We ran RPBE ΔSCF on r²SCAN+rVV10 geometries on a surface W atom (bonded to 10 W, and to N and Zr of the adsorbate; 0.1 Å above the adsorbate-free surface's top heavy atom) beside intact adsorbed ZrCp(NMe2)3 on bare W(110) slab (adsorbed at an areal density of 0.88/nm²) (remark: its lab check passed, but had no case like this; partly dissociated, with a bond stretched by over 18%) and found that its binding energy of the W 4f7/2 photoemission line (zero at the Fermi level, calibrated using one measured line) is 31.17 eV and its tungsten 4f7/2 core-electron binding energy shift (ΔCEBE) from the same level in the substrate is -0.22 eV.